| Formula | Symmetry | Functional | Result |
|---|---|---|---|
| tetragonal TiRh5Zn2 | I4/mmm, No. 139 | DFT (r2SCAN) | C11 337 GPa; C12 145 GPa; C13 184 GPa; C33 274 GPa; C44 140 GPa; C66 127 GPa |
| triclinic C12H10Cl2N2O6 | P-1, No. 2 | r²SCAN+rVV10 | C24 -2.4 GPa; C25 6.0 GPa; C26 -3.4 GPa; C34 -2.3 GPa; C35 6.1 GPa; C36 -2.6 GPa |
| monoclinic LaZn11Ga | C2/m, No. 12 | DFT (r2SCAN) | C44 75.5 GPa; C55 57.1 GPa; C66 58.9 GPa; C15 0.1 GPa; C25 2.5 GPa; C35 -3.6 GPa |
| monoclinic CuPt2S4 | P2/m, No. 10 | DFT (r2SCAN) | C11 179 GPa; C12 70.7 GPa; C13 69.1 GPa; C22 186 GPa; C23 66.3 GPa; C33 144 GPa |